Calculations on monoclinic SrCa4MgSe6 (No. 12) with DFT-LDA (remark: doubtful: it includes the strain energy of another functional's geometry) yield a ΔE_f of -1.94 eV atom⁻¹.
With WC, we obtain for hexagonal CsIrS2 (No. 194) an electron band mass of 0.38 m_e.
With GGA-PBEsol, we obtain for triclinic Zr2Mo3WO16 (No. 1) (under biaxial strain of +1% in the (001) plane) (remark: doubtful) a directionally averaged hole effective mass (harmonic mean) of 2.265 m_e.
With r2SCAN meta-GGA, we obtain for trigonal In3BN2P2 (No. 156) (under biaxial strain of -2.4% in the (0001) plane) an a-axis length of 3.505 angstrom, a lattice constant c of 12.37 angstrom, a D_calc of 5.615 g/cm^3, a mean NN distance of 2.032 angstrom, a d_min(In–first shell) of 2.120 angstrom and a longest In bond length in the first coordination shell of 2.176 angstrom.
Calculations on cubic Mg6MnO8 (No. 225) with vdW-DF2 yield a largest atomic spin magnetic moment of 2.695 μB.
Calculations on tetragonal Zr2GeP3 (No. 115) with N12-SX yield a density of electronic states g(E) within roughly 0.2 eV on either side of the Fermi level of 0.224 states/eV per atom.
Calculations on trigonal Sn2Mg2SeTe3 (No. 156) with r2SCAN+rVV10 yield a volume per atom of 36.7 A^3/atom.
Calculations on monoclinic Ni2AgS4 (No. 10) with DFT-LDA yield a density of electronic states g(E) within roughly 0.4 eV on either side of the Fermi level of 0.449 states/eV per atom.